First-principles data

SevenNet-l3i5 (machine-learned potential) gives Cu$_2$AgCd$_3$Mg$_2$ (C222) (remark: doubtful: the cell and its end members may not have kept one structure) a mixing enthalpy with respect to I4/mmm MgAg$_2$Cu and I4/mmm MgCd$_2$Cu of -10.84 meV/atom.
SevenNet-l3i5 (machine-learned potential) predicts that CuAgCdMg (F222) (remark: doubtful: the cell and its end members may not have kept one structure) has a mixing enthalpy with respect to I4/mmm MgAg$_2$Cu and I4/mmm MgCd$_2$Cu of -17.80 meV/atom.